Calculated properties

Formula  Space group  Functional  Bulk modulus B [GPa]
Zr₄C₃O  #65  r²SCAN  227